Task: estimate the DFT-r2SCAN result for Na₇LiPt₈As₈S₁₆ (space group #1).
Answer: splitting between the top two valence bands at the VBM 0.01 eV

Q: What does DFT-r2SCAN give for MgZnO₂ (space group #26)?
A: The bulk modulus B is 137 GPa.